compound & space group & method & interband ε$_2$ at 3 eV & interband ε$_2$ at 5 eV \\
\hline
Nb$_2$V$_4$W$_5$ & P-1, triclinic & r2SCAN & 19 & 19 \\
NaLi$_3$Ge$_2$ & Pnma, orthorhombic & r2SCAN & 7.5 & 7.9 \\